Computed values

Compound, Symmetry, System, Functional, Ionization energy [eV]
monoclinic CdZnSb₂ (cadmium zinc antimonide), P2₁/m, (102̄) surface, r²SCAN, 4.26
triclinic Be₄Ni₃Al₅O₁₆ (beryllium nickel aluminum oxide), P1̄, (11̄2) surface, r²SCAN, 6.67
rhombohedral FeInO₃ (iron indium oxide), R32, (101̄4) surface, r²SCAN, 6.11
Mn2SiO4, Pnma, (100) surface, r2SCAN+U, 4.52
MgScZrN3, Cmcm, (010) surface, r²SCAN, 3.87
CaFe2O4-type BaGd₂O₄(001) slab, -, -, r²SCAN, 4.62
monoclinic K₂V₂S₅ (potassium vanadium sulfide), C2/c, (111̄) surface, r2SCAN+rVV10, 3.92
monoclinic SrFe₂O₄ (strontium iron oxide), P2₁, (100) surface, r2SCAN+U, 4.74
InGaGe2Te, C2221, (150) surface, r2SCAN+rVV10, 4.80
monoclinic CaTcSiO₅(100) slab, C2/c, -, r²SCAN, 5.13
Sr2Mn2OSe2F2, I4/mmm, (105) surface, r²SCAN, 3.23
hexagonal Rb₃AgO (rubidium silver oxide), P6₃/mmc, (101̄0) surface, r²SCAN, 2.85